DFT results

rev-vdW-DF2//r²SCAN+rVV10 predicts that HfI4 adsorbed on a full inhibitor layer of ethanol (bound by EtOH → C2H5O* + ½ H2; 6.7 per nm²), less one molecule per cell, on clean W(110) surface (1.48 nm² cell) (remark: not checked against measurements; the reference layer relaxed to a lower form) has a ΔE_ads for the molecularly adsorbed state (negative = stable) of -0.45 eV.

rev-vdW-DF2//r²SCAN+rVV10 gives HfCl4 adsorbed on a full inhibitor layer of (dimethylamino)trimethylsilane (bound by SiMe3(NMe2) + H* → SiC3H9* + C2H7N; 3.4 per nm²), less one molecule per cell, on amorphous TiO2 with 4.1 OH per nm² (1.46 nm² cell) (remark: not checked against measurements; includes a rearrangement of the surface; one patch of a glass that a learned potential made) a ΔE_ads for the molecularly adsorbed state (negative = stable) of -1.34 eV.

optB88-vdW//r²SCAN+rVV10 gives (cyclopentadienyl)tris(dimethylamido)hafnium adsorbed on a full inhibitor layer of ethanol (bound by EtOH + OH* → C2H5O* + H2O; 5.9 per nm²), less one molecule per cell, on amorphous HfO₂ with 6.7 OH/nm² (1.19 nm² cell) (remark: not checked against measurements; one patch of a glass that a learned potential made) a ΔE_ads for the molecularly adsorbed state (negative = stable) of -1.20 eV.

rev-vdW-DF2//r²SCAN+rVV10 predicts that MoCl5 adsorbed on a full inhibitor layer of pivalic acid (bound by tBuCOOH + NH2* → C5H9O2* + NH3; 3.4 per nm²) on a-Si₃N₄ with an areal density of 4.3 per nm² for NH₂ and 4.3 per nm² for NH (1.16 nm² cell) (remark: not checked against measurements; one patch of a glass that a learned potential made; the slab has a lower form) has a ΔE_ads for the molecularly adsorbed state (negative = stable) of -0.49 eV.

rev-vdW-DF2//r²SCAN+rVV10 gives tetrakis(ethylmethylamido)hafnium adsorbed on dried amorphous SiO₂ with 1.4 × 10¹⁴ free OH/cm² and strained, exposed surface Si (1.45 nm² cell) (remark: not checked against measurements; one patch of a glass that a learned potential made; the slab has a lower form) a ΔE_ads for the molecularly adsorbed state (negative = stable) of -3.34 eV.

r²SCAN+rVV10 gives (cyclopentadienyl)tris(dimethylamido)hafnium adsorbed on Cu₂O(100) with 5.6 bridging OH/nm² (model of native copper oxide) (1.43 nm² cell) (remark: not checked against measurements) a ΔE_ads for the molecularly adsorbed state (negative = stable) of -1.23 eV.

r²SCAN+rVV10 predicts that RuO4 adsorbed on a full inhibitor layer of benzaldehyde (bound by benzaldehyde → C7H5O* + ½ H2; 2.5 per nm²), less one molecule per cell, on clean Ru(0001) surface (1.57 nm² cell) (remark: not checked against measurements; the adsorbed precursor has a lower state, perhaps behind a barrier) has a ΔE_ads for the molecularly adsorbed state (negative = stable) of -4.51 eV.

rev-vdW-DF2//r²SCAN+rVV10 gives tricarbonyl(trimethylenemethane)ruthenium adsorbed on a full inhibitor layer of iodoethane (bound by EtI → C2H5* + I*; 2.7 per nm²) on clean Cu(111) surface (1.48 nm² cell) (remark: not checked against measurements) a ΔE_ads for the molecularly adsorbed state (negative = stable) of -0.36 eV.